DFT results

| compound | system | method | remark | result |
|---|---|---|---|---|
| V-doped monoclinic Hf0.5Zr0.5O2 (P21/c) with 12.5% of cation sites doped and charge-compensating cation vacancies on 3.12% of cation sites | stress-free, one quasi-random Zr14Hf13V4O64 cell | r²SCAN+rVV10 | - | mean Born charge of vanadium 5.11 e; mean Born charge of hafnium 5.25 e; mean Born charge of zirconium 5.38 e; mean Born charge of oxygen -2.56 e |
| Ge(110):H | reaction PH3(g) + H* → PH2* + H2(g) (exchange with a surface group; the two bonds swap partners) at a surface Ge atom, 1.36 nm² cell | ωB97M-V//r²SCAN+rVV10 with a CCSD(T) cluster correction | not checked against measurements | E_ads of the unreacted molecule (negative = bound) -0.17 eV; E_rxn (separated products vs. separated reactants) -0.28 eV; reaction energy to the adsorbed product state, referenced to the separated reactants, before desorption -0.33 eV; desorption energy of the gaseous product 0.05 eV |
| the reaction CH3CH2CH2CH2* → CH3CH2CH2CH* + H* on Ru(10-15) | - | r²SCAN+rVV10//rev-vdW-DF2 | the same calculation in rev-vdW-DF2 missed its lab check | transition-state energy relative to the adsorbed reactant 0.48 eV |
| the reaction C2H5* → CH3* + CH2* on Mo(111) | - | harmonic transition-state theory on optB88-vdW//rev-vdW-DF2 | the same calculation in rev-vdW-DF2 missed its lab check on barriers | log10(k_f/s⁻¹) at 200 °C 2.3; log10(k_f/s⁻¹) at 300 °C 4.2; log10(k_f/s⁻¹) at 400 °C 5.6; log10(k_rev/s⁻¹) at 300 °C, per site at unit coverages 2.4 |